GGA-PBEsol predicts that PtSe in P4₂/mmc has a G_H of 23.16 GPa, an isotropic Young's modulus in the Voigt–Reuss–Hill (VRH) scheme of 65.27 GPa, a C11 of 164.6 GPa, a C12 of 56.20 GPa, a C13 of 114.5 GPa and a C33 of 268.6 GPa.
GGA-PBE predicts that Li₂NiZrO₄ in C2/m (-2.4% axial strain in the [010] direction) has a maximum distance from Ni to its first-shell neighbors of 2.138 Å and an average Poisson strain of 0.526 %.